DFT results

SevenNet-l3i5 (machine-learned potential) gives ordered In0.5Al0.5P (space group P-4m2) (+1.5% equibiaxial strain in (110), other strain components zero) a strain energy E_s of 4.905 meV atom⁻¹ and a mean in-plane normal stress in the tension-positive convention of 2.171 GPa.

DFT (PBEsol) gives MgCdZn3S5 (space group R3m) (-2% biaxial strain in the (0001) plane) a strain energy E_s of 6.764 meV atom⁻¹ and a mean in-plane normal stress in the tension-positive convention of -2.645 GPa.

r2SCAN meta-GGA gives SrMgAl4 (space group P6/mmm) (+1% uniaxial deformation along [11-20]) (remark: doubtful: the k-mesh, or the interpolation on it, may be too coarse) a strain energy E_s of 0.344 meV atom⁻¹ and a uniaxial stress (tension positive) of 0.369 GPa.

DFT (PBEsol) gives Sr2CaSnTe2Se2 (space group P2/m) (+1.2% shear strain between [001] and [010]) a strain energy E_s of 0.360 meV atom⁻¹ and a shear component of the stress tensor of 0.309 GPa.

Stillinger-Weber (force field) predicts that ordered HgS0.5Te0.5 (space group P-4m2) ((001) biaxial strain, ε = +2%) has a strain energy E_s of 3.680 meV atom⁻¹ and a mean in-plane normal stress in the tension-positive convention of 1.034 GPa.

TM gives Al2SnSe (space group I-42d) ((110) biaxial strain, ε = +3%) a strain energy E_s of 14.10 meV atom⁻¹ and a mean in-plane normal stress in the tension-positive convention of 2.965 GPa.

PET-OMat-S (machine-learned potential) gives RbBeCl3 (space group Cmc21) (+0.8% uniaxial strain along [001]) a strain energy E_s of 0.146 meV atom⁻¹ and a uniaxial stress (tension positive) of 0.199 GPa.

r2SCAN meta-GGA gives Ba3As2P4N8O6 (space group P-1) (+2.4% uniaxial deformation along [001]) a strain energy E_s of 3.864 meV atom⁻¹ and a uniaxial stress (tension positive) of 3.728 GPa.

PET-MAD-S 1.6 (machine-learned potential) predicts that pseudobrookite-type aluminium titanate (+1.5% equibiaxial strain in (100), other strain components zero) has a strain energy E_s of 5.595 meV atom⁻¹ and a mean in-plane normal stress in the tension-positive convention of 5.610 GPa.

SOGGA gives KRbLaYTe4 (space group P2/m) (+1.6% equibiaxial strain in (001), other strain components zero) a strain energy E_s of 3.790 meV atom⁻¹ and a mean in-plane normal stress in the tension-positive convention of 1.033 GPa.

DFT (PBEsol) gives LuMgNO (space group P4/mmm) ((110) biaxial strain, ε = +1%) a strain energy E_s of 2.795 meV atom⁻¹ and a mean in-plane normal stress in the tension-positive convention of 3.716 GPa.

r2SCAN-L gives AlZn3 (space group R-3m) ((0001) biaxial strain, ε = +1.5%) (remark: doubtful: the k-mesh, or the interpolation on it, may be too coarse) a strain energy E_s of 2.500 meV atom⁻¹ and a mean in-plane normal stress in the tension-positive convention of 0.880 GPa.

r2SCAN+rVV10 gives SrPb2O2I2 (space group C2/m) (+3% equibiaxial strain in (001), other strain components zero) a strain energy E_s of 11.85 meV atom⁻¹ and a mean in-plane normal stress in the tension-positive convention of 2.086 GPa.

PET-OMat-S (machine-learned potential) predicts that HP-bismuth(III) oxide ((0001) biaxial strain, ε = +0.8%) has a strain energy E_s of 0.534 meV atom⁻¹ and a mean in-plane normal stress in the tension-positive convention of 0.623 GPa.

PET-OMAD-S (machine-learned potential) gives Zr2S (space group P63/mmc) (-0.75% uniaxial deformation along [0001]) a strain energy E_s of 0.552 meV atom⁻¹ and a uniaxial stress (tension positive) of -1.165 GPa.

MACE-MPA-0+D3(BJ) (machine-learned potential) gives Sn3ZnO4 (space group Amm2) ((001) biaxial strain, ε = -1%) a strain energy E_s of 1.458 meV atom⁻¹ and a mean in-plane normal stress in the tension-positive convention of -1.290 GPa.

r2SCAN+D3(BJ) gives Mg2GaPN4 (space group Pmn21) (-0.8% biaxial strain in the (001) plane) a strain energy E_s of 1.654 meV atom⁻¹ and a mean in-plane normal stress in the tension-positive convention of -3.096 GPa.

HSE06+D3(BJ) predicts that BSe (boron monoselenide) (space group R-3m) (+1.6% equibiaxial strain in (0001), other strain components zero) has a strain energy E_s of 7.315 meV atom⁻¹ and a mean in-plane normal stress in the tension-positive convention of 4.583 GPa.

r2SCAN meta-GGA predicts that ordered Sr0.5Ca0.5O (space group I41/amd) (+3% uniaxial deformation along [110]) has a strain energy E_s of 6.718 meV atom⁻¹ and a uniaxial stress (tension positive) of 4.577 GPa.

optB88-vdW predicts that cubic antiperovskite Ca3SnO ((111) biaxial strain, ε = -0.75%) has a strain energy E_s of 1.262 meV atom⁻¹ and a mean in-plane normal stress in the tension-positive convention of -1.121 GPa.

PET-OMAD-S+D3(BJ) (machine-learned potential) predicts that BaPb2V6O18 (space group C2) (+3% [001]/[010] shear strain) has a strain energy E_s of 0.864 meV atom⁻¹ and a shear component of the stress tensor of 0.633 GPa.

r2SCAN meta-GGA predicts that Ba2ScBiO6 (space group R-3) ((0001) biaxial strain, ε = +1%) (remark: doubtful) has a strain energy E_s of 2.225 meV atom⁻¹ and a mean in-plane normal stress in the tension-positive convention of 2.697 GPa.

r2SCAN meta-GGA gives Ga3AlN4 (space group R3m) (+0.8% uniaxial strain along [11-20]) a strain energy E_s of 0.671 meV atom⁻¹ and a uniaxial stress (tension positive) of 2.405 GPa.

r2SCAN meta-GGA predicts that Cd3ZnS3Te (space group Pm) (+1% equibiaxial strain in (010), other strain components zero) has a strain energy E_s of 2.088 meV atom⁻¹ and a mean in-plane normal stress in the tension-positive convention of 1.249 GPa.

DFT (PBEsol) predicts that CuAgB2S4 (space group I-4) (+2.4% biaxial strain in the (100) plane) has a strain energy E_s of 7.523 meV atom⁻¹ and a mean in-plane normal stress in the tension-positive convention of 3.375 GPa.

DFT (PBEsol) predicts that ordered Mg0.5Zn0.5O (space group P4/mmm) (-1% uniaxial deformation along [110]) has a strain energy E_s of 0.712 meV atom⁻¹ and a uniaxial stress (tension positive) of -2.082 GPa.

PET-OMAD-S (machine-learned potential) gives rutile SnO2 (space group P42/mnm) (-1.5% uniaxial strain along [110]) a strain energy E_s of 2.771 meV atom⁻¹ and a uniaxial stress (tension positive) of -4.965 GPa.

PET-OMat-S (machine-learned potential) gives ilmenite-type ZnTiO3 (space group R-3) (+2.4% biaxial strain in the (0001) plane) a strain energy E_s of 13.99 meV atom⁻¹ and a mean in-plane normal stress in the tension-positive convention of 8.614 GPa.

PET-OMat-S+D3(BJ) (machine-learned potential) gives HfZrSnSe6 (space group P312) ((0001) biaxial strain, ε = -1%) a strain energy E_s of 1.909 meV atom⁻¹ and a mean in-plane normal stress in the tension-positive convention of -1.241 GPa.

PET-MAD-S 1.6+D3(BJ) (machine-learned potential) gives 1T-tin(IV) selenide (space group P-3m1) (+2.25% uniaxial deformation along [1-100]) a strain energy E_s of 3.596 meV atom⁻¹ and a uniaxial stress (tension positive) of 1.915 GPa.

HSE06 hybrid DFT predicts that Ba2LaTaO6 (space group R-3) (+1.6% uniaxial deformation along [1-100]) (remark: doubtful: a reported test of magnetic order or of stability may not show what is said of it) has a strain energy E_s of 0.596 meV atom⁻¹.

r2SCAN+D3(BJ)-ATM gives ordered InSe0.75S0.25 (space group R3m) (+0.5% uniaxial deformation along [11-20]) a strain energy E_s of 0.138 meV atom⁻¹ and a uniaxial stress (tension positive) of 0.300 GPa.